First-principles data

tetragonal Li2RaGeSe4 in I-42m, tetragonal, -2.4% uniaxial strain along [100], other dimensions held by r2SCAN meta-GGA → me* 0.41 m_e